DFT results

With DFT (PBEsol), we obtain for PbCdSSe [No. 160] a lattice constant a of 4.077 Å and a lattice constant c of 19.93 Å.
With r2SCAN meta-GGA, we obtain for HfZrTi2N4 [No. 119] a lattice constant a of 4.423 Å and a lattice constant c of 8.806 Å.
Calculations on hafnium incorporated on the zirconium sublattice (Hf_Zr) in Zr2CS MAX phase (x_Hf = 25%) with r2SCAN meta-GGA yield a lattice constant a of 3.413 Å, a lattice constant c of 12.15 Å, a mean distance from the doped site to its 3 nearest neighbours of 2.283 Å and a change in volume per atom of -1.196 %.
Calculations on phosphorus incorporated on the nitrogen sublattice (P_N) (site 2 of 4) in InGa5N6 [No. 146] (site fraction 1/12) with DFT (PBE) yield a lattice constant a of 5.777 Å, a lattice constant c of 16.25 Å, a mean distance from the doped site to its 4 nearest neighbours of 2.306 Å and a change in volume per atom of 5.066 %.
Calculations on a (10-10) surface slab of CsY (~8 Å thick) with DFT (PBEsol) yield a lattice constant a of 3.726 Å, a lattice constant b of 21.40 Å, a mean distance to the nearest neighbour of 3.488 Å and a height between the outermost atoms of 8.290 Å.
Calculations on carbon incorporated on the nitrogen sublattice (C_N) (site 4 of 4) in alpha-Si3N4 [No. 159] (site fraction 1/16) with DFT (PBE) yield a lattice constant a of 7.847 Å, a lattice constant c of 5.665 Å, a mean distance from the doped site to its 3 nearest neighbours of 1.820 Å and a change in volume per atom of 1.055 %.
With r2SCAN meta-GGA, we obtain for HfO2 [No. 137] a lattice constant a of 3.577 Å, a lattice constant c of 5.202 Å, a density of 10.50 g/cm³, a mean distance to the nearest neighbour of 2.059 Å and a shortest distance between two atoms of 2.059 Å. As measured, HfO2 (phase not stated) has a density of 10.2 g/cm³.
With rev-vdW-DF2, we obtain for Se substituting for Cl in CdCl2-type NiCl2 [R-3m] (under -2% of biaxial strain in the (0001) plane, 4.17% Se) a lattice constant a of 3.380 Å, a lattice constant c of 17.20 Å, a mean distance from the doped site to its 3 nearest neighbours of 2.375 Å and a change in volume per atom of 0.022 %.